Sc5SbTe4 in I4/m, (110) surface by r²SCAN+rVV10 -> surface energy 0.7 J/m²
PbSc2Te4 in P2/m, (111) surface by DFT (r2SCAN) -> surface energy 0.3 J/m²
CrTaO4(110) surface in I4_1md by DFT (r2SCAN) -> surface energy 1.4 J/m²
Ca4PdO6 in R-3c, (11-20) surface by r²SCAN+rVV10 -> surface energy 1.2 J/m²
Y3ScS6 in P21/m, (10-3) surface by r²SCAN+rVV10 -> surface energy 0.9 J/m²
double perovskite Sr2NiUO6(011) surface by r²SCAN+U -> surface energy 1.0 J/m²
NaNbO3(01-18) surface in R-3c by DFT (r2SCAN) -> surface energy 1.0 J/m²
Cd3Te2S(310) surface in Cmc2_1 by r²SCAN+rVV10 -> surface energy 0.4 J/m²
Nb2Co(301) surface in I4/mcm, NSP calculation by DFT (r2SCAN) -> surface energy 2.8 J/m²
CaNi3(10-11) surface in R-3m by r²SCAN+rVV10 -> surface energy 1.7 J/m²
MgZr3Co8(10-17) surface in R3m by DFT (r2SCAN) -> surface energy 2.3 J/m²
Mo2Be(001) surface in I4/mcm by DFT (r2SCAN) -> surface energy 3.3 J/m²
Hf3PtN(120) surface in Pnma by DFT (r2SCAN) -> surface energy 2.3 J/m²
NbMo3(010) surface in Immm by DFT (r2SCAN) -> surface energy 2.9 J/m²
Zr5Te6 in P-3m1, (11-21) surface by DFT-PBEsol -> surface energy 0.8 J/m²
In5Te3(113) surface in Cmcm by r²SCAN+rVV10 (remark: perhaps lowered by a distortion) -> surface energy 0.3 J/m²